According to r2SCAN, Zn at the coincidence-site interface joining W(001) to TiN(001) (one solute per 0.80 nm² of interface, lattice-matched at 8:9 surface cells with a 45° twist, mismatch strain of -0.2% and -0.2% taken up by TiN) (remark: not checked against measurements; an idealized interface, with no sites tried inside the TiN) has a free-surface segregation energy from a substitutional site in bulk W (negative if bound) (solute on the TiN fracture surface) of 0.15 eV.